Compound	Method	Electron effective mass [m_0]	experimental value
sphalerite (ZnS)	r2SCAN+D3(BJ)	0.20	electron mass = 0.34 m_e (cubic)